Simulation summary

Co5Ag3 (Imm2) / GGA-PBEsol / density of states within about 0.2 eV of the Fermi energy 1.034 states/eV per atom / electron spin polarization in an energy window around EF -68.94 % / G_Hill 54.86 GPa / VRH-averaged elastic modulus E 148.9 GPa / maximum atom-resolved spin moment 1.760 Bohr magnetons / ν_VRH 0.357